{"formula": "HfZrO4", "sg": "Pc, No. 7", "case": "Co-on-Hf substitution, polar orthorhombic phase, Hf and Zr in alternate (001) planes, charge -3, spin 1, about C1 symmetry, nucleus: O with 1 Hf at 2.08 Å, 2 Zr at 2.11 to 2.17 Å and 1 Co at 2.35 Å, 2.35 Å from the atom with the most spin", "xc": "DD-PBE0 on HSE06 geometries", "isotropic ¹⁷O hyperfine coupling a [MHz]": -11.6, "axial ¹⁷O hyperfine coupling b (A∥ = a + 2b) [MHz]": -2.19, "quadrupole coupling eQVzz/h of ¹⁷O [MHz]": 1.28, "net spin on the atom (in its Voronoi cell) [electrons]": 0.016}
{"formula": "amorphous GaZnO_x (Ga/Zn = 1/5)", "case": "O atom (bonded to 4 Zn; 3.40 Å from the defect) at an O vacancy holding two H (charge 0; as two H on metals; the missing O was bonded to 1 Ga and 3 Zn; nearest metals Ga at 1.6 Å, Zn at 2.1 Å, Zn at 2.2 Å, Zn at 3.0 Å and Zn at 3.5 Å)", "xc": "DFT (r2SCAN)", "remark": "not checked against measurements; a learned potential made the glass; includes a lasting rearrangement of the glass; with the core hole its sign may differ", "initial-state O 1s binding-energy shift (relative to its element's mean in the defect-free film) [eV]": -0.74, "initial-state O 1s binding-energy shift (relative to the same atom without the defect) [eV]": -0.31}